Simulation summary

[r2SCAN+rVV10] InSbGeS₄ [R3m]: density = 4.674 g/cm³, mean distance to the nearest neighbour = 2.626 Å, lattice constant a = 3.837 Å, lattice constant c = 36.56 Å, mean distance from the S site to its first shell of neighbours = 2.710 Å
[r2SCAN] SnMnRb₂S₄ [I4̄2m]: density = 3.632 g/cm³, mean distance to the nearest neighbour = 2.654 Å, lattice constant a = 8.059 Å, lattice constant c = 6.656 Å, mean distance from the Rb site to its 10 nearest neighbours = 3.436 Å
[r2SCAN] BiHfTi₂ [P4/mmm]: density = 10.03 g/cm³, mean distance to the nearest neighbour = 2.965 Å, lattice constant a = 3.566 Å, lattice constant c = 6.289 Å, mean distance from the Hf site to its 10 nearest neighbours = 3.017 Å
[r2SCAN] PbSr₃Se₄ [P4/mmm]: density = 5.340 g/cm³, mean distance to the nearest neighbour = 3.115 Å, lattice constant a = 4.418 Å, lattice constant c = 12.52 Å, mean distance from the Se site to its 6 nearest neighbours = 3.126 Å
[r2SCAN+rVV10] Pb₂SrO₂F₂ [C2/m]: density = 7.154 g/cm³, mean distance to the nearest neighbour = 2.324 Å, lattice constant a = 13.02 Å, lattice constant b = 3.637 Å, lattice constant c = 6.273 Å, β of the conventional cell = 116.6 °
[r2SCAN] ZnLi₂BrCl₃ [Cm]: density = 2.636 g/cm³, mean distance to the nearest neighbour = 2.326 Å, lattice constant a = 7.876 Å, lattice constant b = 8.043 Å, lattice constant c = 5.281 Å, β of the conventional cell = 90.92 °
[PBEsol] LiF [Fm-3m], +1.6% biaxial strain in the (110) plane: density = 2.621 g/cm³, mean distance to the nearest neighbour = 2.010 Å, shortest distance from Li to its first shell of neighbours = 2.010 Å, longest distance from Li to its first shell of neighbours = 2.034 Å, strain normal to the (110) plane = -0.717 % [lab value: unstrained LiF (Fm-3m): density = 2.635 g/cm³ (298 K)]
[r2SCAN] ScY₂Li₃S₃Te₃ [P31m]: density = 3.884 g/cm³, mean distance to the nearest neighbour = 2.555 Å, lattice constant a = 7.190 Å, lattice constant c = 6.901 Å, mean distance from Y to its 3 nearest neighbours = 2.729 Å, mean distance from Sc to its 3 nearest neighbours = 2.590 Å
[r2SCAN+D3(BJ)] Pd2Te2I3Br [Pm]: density = 6.466 g/cm³, mean distance to the nearest neighbour = 2.758 Å, lattice constant a = 6.931 Å, lattice constant b = 3.989 Å, lattice constant c = 9.272 Å, β of the conventional cell = 111.5 °
[PBEsol] K₂Se₂P₂TeS [P1]: density = 2.955 g/cm³, mean distance to the nearest neighbour = 2.476 Å, lattice constant a = 6.126 Å, lattice constant b = 6.773 Å, lattice constant c = 7.032 Å, mean distance from S to its nearest neighbour = 2.015 Å
[r2SCAN] Al₂In₂N₃As [Cm]: density = 5.346 g/cm³, mean distance to the nearest neighbour = 2.032 Å, lattice constant a = 12.81 Å, lattice constant b = 3.538 Å, lattice constant c = 6.092 Å, β of the conventional cell = 115.6 °
[r2SCAN] MgCd2Hg2O5 [P1]: density = 7.686 g/cm³, mean distance to the nearest neighbour = 2.091 Å, lattice constant a = 5.054 Å, lattice constant b = 6.123 Å, lattice constant c = 6.128 Å, mean distance from Cd to its 4 nearest neighbours = 2.194 Å
[PBEsol] MoZnSe₄ [P2/c]: density = 6.128 g/cm³, mean distance to the nearest neighbour = 2.428 Å, lattice constant a = 5.564 Å, lattice constant b = 7.537 Å, lattice constant c = 6.167 Å, β of the conventional cell = 90.44 °
[r2SCAN] GaY₂Al₃N₆ [P6̄m2]: density = 4.446 g/cm³, mean distance to the nearest neighbour = 2.040 Å, lattice constant a = 3.669 Å, lattice constant c = 13.21 Å, mean distance from the Al site to its 5 nearest neighbours = 2.152 Å
[r2SCAN] HfZrNb2V4Ge4 [I4mm]: density = 8.248 g/cm³, mean distance to the nearest neighbour = 2.615 Å, lattice constant a = 5.150 Å, lattice constant c = 14.42 Å, mean distance from the Nb site to its 5 nearest neighbours = 2.708 Å
[r2SCAN] SnMg₂GeO₆ [C2/m]: density = 5.585 g/cm³, mean distance to the nearest neighbour = 1.978 Å, lattice constant a = 9.563 Å, lattice constant b = 2.907 Å, lattice constant c = 7.204 Å, β of the conventional cell = 94.08 °
[r2SCAN] MgCd₂STe₂ [I4̄m2]: density = 4.759 g/cm³, mean distance to the nearest neighbour = 2.687 Å, lattice constant a = 4.470 Å, lattice constant c = 18.73 Å, mean distance from the Mg site to its 4 nearest neighbours = 2.777 Å
[PBEsol] In₂Tl₂BrCl₅ [P1]: density = 4.685 g/cm³, mean distance to the nearest neighbour = 2.717 Å, lattice constant a = 7.404 Å, lattice constant b = 7.627 Å, lattice constant c = 7.679 Å, mean distance from Cl to its nearest neighbour = 2.542 Å
[r2SCAN] Au₂Te₂S [C2/m]: density = 7.946 g/cm³, mean distance to the nearest neighbour = 2.524 Å, lattice constant a = 15.20 Å, lattice constant b = 3.997 Å, lattice constant c = 9.649 Å, β of the conventional cell = 103.8 °
[r2SCAN] Ni₅V [P4/mmm]: density = 8.772 g/cm³, mean distance to the nearest neighbour = 2.462 Å, lattice constant a = 2.478 Å, lattice constant c = 10.62 Å, mean distance from the Ni site to its 12 nearest neighbours = 2.479 Å
[r2SCAN] Mg₃BaSe₄ [Pm3̄m]: density = 4.234 g/cm³, mean distance to the nearest neighbour = 2.955 Å, lattice constant a = 5.909 Å, mean distance from Mg to its 6 nearest neighbours = 2.955 Å, mean distance from Ba to its 6 nearest neighbours = 2.955 Å
[r2SCAN] ScAcSeO₆ [P312]: density = 5.965 g/cm³, mean distance to the nearest neighbour = 1.920 Å, lattice constant a = 5.227 Å, lattice constant c = 5.258 Å, mean distance from the Se site to its 6 nearest neighbours = 1.808 Å
[r2SCAN] InGeSb [P6₃mc]: density = 6.439 g/cm³, mean distance to the nearest neighbour = 2.860 Å, lattice constant a = 4.100 Å, lattice constant c = 10.95 Å, mean distance from the Ge site to its 6 nearest neighbours = 2.899 Å
[r2SCAN] Al₃InB₂As₆ [P3m1]: density = 4.474 g/cm³, mean distance to the nearest neighbour = 2.303 Å, lattice constant a = 3.838 Å, lattice constant c = 19.41 Å, mean distance from the As site to its first shell of neighbours = 2.366 Å